Formula & Theory & Remark & Result \\
\hline
P4$_{2}$/mnm TaO$_{2}$ (100) covered by Fm$\bar{3}$m Ni (111) & r2SCAN+rVV10 & - & separation work 1.98 J m⁻²; minimum distance across the interface d$_{min}$ 1.98 angstrom; contact potential difference Φ(Ni) − Φ(TaO$_{2}$) 0.362 eV \\
I$\bar{4}$2d ZnGeAs$_{2}$ (100) covered by Fm$\bar{3}$m CaS (100) & r2SCAN+rVV10 & - & separation work 0.654 J m⁻²; minimum distance across the interface d$_{min}$ 2.47 angstrom; dipole-induced potential shift at the interface -1.06 eV \\
Fd$\bar{3}$m ZnAl$_{2}$O$_{4}$ (110) covered by P$\bar{4}$3n Ag$_{3}$PO$_{4}$ (110) & r2SCAN+rVV10 & - & separation work 1.71 J m⁻²; minimum distance across the interface d$_{min}$ 1.84 angstrom; dipole-induced potential shift at the interface -1.42 eV \\
P4$_{2}$/ncm AuBr (001) covered by Fm$\bar{3}$m CdF$_{2}$ (110) & r2SCAN+rVV10 & - & separation work 0.281 J m⁻²; minimum distance across the interface d$_{min}$ 2.89 angstrom; dipole-induced potential shift at the interface 0.204 eV \\
Pnma P$_{2}$O$_{5}$ (100) covered by P4$_{1}$2$_{1}$2 SiO$_{2}$ (100) & r2SCAN+rVV10 & - & separation work 1.84 J m⁻²; minimum distance across the interface d$_{min}$ 1.60 angstrom; dipole-induced potential shift at the interface -0.195 eV \\
F$\bar{4}$3m CdTe (110) covered by Pm$\bar{3}$m SrTiO$_{3}$ (110) & r2SCAN+rVV10 & - & separation work 0.323 J m⁻²; minimum distance across the interface d$_{min}$ 2.27 angstrom; dipole-induced potential shift at the interface -0.216 eV \\
Fm-3m PbF2(111) on P-6m2 InSe(0001) & r2SCAN+rVV10 & - & separation work 0.331 J m⁻²; minimum distance across the interface d$_{min}$ 3.38 angstrom; dipole-induced potential shift at the interface 0.134 eV \\
Fm$\bar{3}$m CaS (100) covered by Fm$\bar{3}$m Au (110), lattice match 2 & r2SCAN+rVV10 & this method failed a lab check: work of separation & separation work 0.947 J m⁻² \\